Hf2 S1 (P6₃/mmc), vanadium-for-hafnium substitution, 1 in every 16 substituted by DFT-PBEsol → DOS near EF (about ±0.4 eV) 0.550 states/eV per atom, spin polarization P close to the Fermi level 9.13 %, net magnetic moment of the simulation cell (spin only) 1.207 μ_B, highest spin moment of any atom 0.994 μ_B
As1 Ta1 (I4₁md), tungsten-for-arsenic substitution (W(As)), 1 in every 18 substituted by optB88-vdW → theoretical HOMO-LUMO energy gap ΔEHL 0.000 eV